Computed values

Q: What does PET-OMat-S (machine-learned potential) give for Co1 Ni2 Pt1 Rh4 in Cm, monoclinic?
A: The bulk modulus B is 198 GPa.

Q: What does GGA-PBEsol give for Ga substituting for Pb (site 2 of 3) in Pb6CdTe7 in I4/mmm (1 in 12)?
A: The substitution energy is 0.8 eV.

Q: What does GGA-PBEsol give for Cr substituting for Ir in IrN2 in P21/c (1 in 16) (remark: doubtful: the moment doesn't fit the electron count, so bands are partly filled on this k-mesh)?
A: The net spin magnetization integrated over the cell is 2.245 Bohr magnetons and the maximum atom-resolved spin moment is 1.883 Bohr magnetons.

Task: estimate the HSE result for a free-standing 2D crystal of Br3 Sc1.
Answer: theoretical largest E_g near the Fermi energy 4.510 eV and theoretical highest occupied to lowest unoccupied eigenvalue gap 4.510 eV

Task: estimate the HSE result for the Ba2 H2 Se1 (10-11) surface in P-3m1, trigonal (6.9-Å-thick slab).
Answer: theoretical direct band gap 3.075 eV

Task: estimate the r²SCAN result for Cu1 Pt2 Ti1 in I4/mmm, tetragonal.
Answer: E_f -0.8 eV per atom

Task: estimate the DFT-LDA result for Fe3 La1 Ta2 in P4/mmm, tetragonal.
Answer: density of states within about 0.2 eV of the Fermi energy 0.850 states/eV per atom

Q: What does HSEsol give for the (100) surface of Ca2PdH4 in I4/mmm (3.5 Å film)?
A: The CBM depth below vacuum is 3.0 eV.